Simulation summary

Calculations on the aqueous cleavage of the Si-O bond of Si(OSi(OH)3)2F-OSi(OH)3 (a cluster model of SiO2) by H3PO4 (3 further explicit waters, etchant at 1 mol/L, associative path) with LC-ωPBE-D3(BJ)/SMD//B3LYP-D4 (remark: this method missed its lab check) yield a Gibbs energy barrier at 25 °C (largest rise from the reactants or any minimum reached first) of 68.6 kJ/mol and a log10 of the Eyring rate per bond in s⁻¹ (25 °C, 1 mol/L of etchant) of 0.8. Calculations on Ge–Si oxidation by Br$_{2}$(aq) in SiGe modeled as the Ge(SiH$_{3}$)(OH)$_{2}$-SiH$_{3}$ cluster (3 further explicit waters, etchant at 1 mol/L, one-step oxidation) with ωB97M-V/C-PCM//B3LYP-D4 (remark: this method missed its lab check; ωB97M-V's barriers for Ge and SiGe are far above those from measured etch rates) yield a Gibbs energy barrier at 25 °C (largest rise from the reactants or any minimum reached first) of 87.9 kJ/mol and a log10 of the Eyring rate per bond in s⁻¹ (25 °C, 1 mol/L of etchant) of -2.6. Calculations on Si–Si bond cleavage by water in the Si cluster model Si(SiH$_{3}$)$_{2}$(OH)-SiH$_{3}$ in the aqueous phase (2 further explicit waters, in pure water, direct path with no adduct) with r2SCAN-D4/SMD//B3LYP-D4 (remark: this method missed its lab check) yield a Gibbs energy barrier at 25 °C (largest rise from the reactants or any minimum reached first) of 111.7 kJ/mol and a log10 of the Eyring rate per bond in s⁻¹ (25 °C, in pure water) of -6.8. Calculations on Si–O bond cleavage in Si(OH)$_{3}$-OSi(OH)$_{3}$ (a cluster model of SiO$_{2}$) by OH⁻ in aqueous solution (1 further explicit water, etchant at 1 mol/L, associative path) with ωB97M-V/C-PCM//B3LYP-D4 (remark: this method missed its lab check; with so few waters the separated reactants lie too high, so the etchant seems too reactive) yield a Gibbs energy barrier at 25 °C (largest rise from the reactants or any minimum reached first) of 50.3 kJ/mol and a log10 of the Eyring rate per bond in s⁻¹ (25 °C, 1 mol/L of etchant) of 4.0. Calculations on the aqueous cleavage of the Si-O bond of Si(OH)3-OPO(OH)2 (a cluster model of phosphosilicate glass) by HF with H3O⁺ (3 further explicit waters, etchant at 1 mol/L, its parts already together, associative path) with ωB97M-V/SMD//B3LYP-D4 (remark: this method missed its lab check) yield a Gibbs energy barrier at 25 °C (largest rise from the reactants or any minimum reached first) of 31.8 kJ/mol and a log10 of the Eyring rate per bond in s⁻¹ (25 °C, 1 mol/L of preassociated etchant) of 7.2. With ωB97M-V/C-PCM//B3LYP-D4, we obtain for the aqueous cleavage of the Ge-Ge bond of Ge(OH)3-GeH3 (a cluster model of germanium) by water (3 further explicit waters, in pure water, associative path) (remark: this method missed its lab check; ωB97M-V's barriers for Ge and SiGe are far above those from measured etch rates) a Gibbs energy barrier at 25 °C (largest rise from the reactants or any minimum reached first) of 162.9 kJ/mol and a log10 of the Eyring rate per bond in s⁻¹ (25 °C, in pure water) of -15.7. Calculations on Si–Si bond rupture in aqueous medium with H$_{3}$PO$_{4}$ as the etching species (silicon represented by the cluster Si(SiH$_{3}$)F$_{2}$–SiH$_{3}$) (3 further explicit waters, etchant at 1 mol/L, associative path) with ωB97M-V/SMD//B3LYP-D4 (remark: this method missed its lab check) yield a Gibbs energy barrier at 25 °C (largest rise from the reactants or any minimum reached first) of 96.8 kJ/mol, a log10 of the Eyring rate per bond in s⁻¹ (25 °C, 1 mol/L of etchant) of -4.2 and a log10 of the second-order Eyring rate constant per bond in L mol⁻¹ s⁻¹ (25 °C, dilute limit) of -4.2. Calculations on the aqueous-phase peracetic acid oxidation of the Si-Ge bond in a SiF$_{3}$-GeH$_{3}$ cluster representing SiGe (3 further explicit waters, etchant at 1 mol/L, multistep oxidation) with PBE0-D3(BJ)/SMD//B3LYP-D4 (remark: this method missed its lab check; ωB97M-V's barriers for Ge and SiGe are far above those from measured etch rates) yield a Gibbs energy barrier at 25 °C (largest rise from the reactants or any minimum reached first) of 35.6 kJ/mol and a log10 of the Eyring rate per bond in s⁻¹ (25 °C, 1 mol/L of etchant) of 6.6. Calculations on the aqueous cleavage of the Si-O bond of Si(CH2Cl)(OH)2-OSiH3 (a cluster model of a low-k film or a silane's monolayer) by OH⁻ (3 further explicit waters, etchant at 1 mol/L, associative path) with ωB97M-V/SMD//B3LYP-D4 (remark: this method missed its lab check) yield a Gibbs energy barrier at 25 °C (largest rise from the reactants or any minimum reached first) of 54.0 kJ/mol, a log10 of the Eyring rate per bond in s⁻¹ (25 °C, 1 mol/L of etchant) of 3.3 and a log10 of the second-order Eyring rate constant per bond in L mol⁻¹ s⁻¹ (25 °C, dilute limit) of 5.6. With LC-ωPBE-D3(BJ)/SMD//B3LYP-D4, we obtain for the aqueous cleavage of the Ge-S bond of Ge(OH)3-SGeH3 (a cluster model of sulfur-passivated germanium) by H2O2 (keeping its O-O bond) (3 further explicit waters, etchant at 1 mol/L, associative path) (remark: this method missed its lab check) a Gibbs energy barrier at 25 °C (largest rise from the reactants or any minimum reached first) of 104.8 kJ/mol and a log10 of the Eyring rate per bond in s⁻¹ (25 °C, 1 mol/L of etchant) of -5.6. With ωB97M-V/C-PCM//B3LYP-D4, we obtain for the solution-phase oxidation by ClO⁻ of the Si–Si linkage in SiH(SiH$_{3}$)$_{2}$–SiH$_{3}$ (a cluster mimicking silicon, with water as solvent) (3 further explicit waters, etchant at 1 mol/L, an alternative to the lowest path found, multistep oxidation) (remark: this method missed its lab check; the vibrations don't confirm a saddle) a Gibbs energy barrier at 25 °C (largest rise from the reactants or any minimum reached first) of 53.5 kJ/mol. Calculations on Ge–Te bond cleavage in GeH$_{2}$(OH)-TeGeH$_{3}$ (a cluster model of GeTe) by OH⁻ in aqueous solution (3 further explicit waters, etchant at 1 mol/L, an alternative to the lowest path found, associative path) with PBE0-D3(BJ)/SMD//B3LYP-D4 (remark: this method missed its lab check) yield a Gibbs energy barrier at 25 °C (largest rise from the reactants or any minimum reached first) of 47.9 kJ/mol.